Computed values

Ga2In2AsPSb2 (space group Pm) / MS2 (remark: doubtful: it includes the strain energy of another functional's geometry) / energy of mixing from GaInAsSb and GaInPSb in the P3m1 structure: 0.446 meV/atom
In4Ga4AsP3Sb4 (space group #156) / B3LYP (remark: doubtful: it includes the strain energy of another functional's geometry) / energy of mixing from GaInAsSb and GaInPSb in the P3m1 structure: 0.455 meV/atom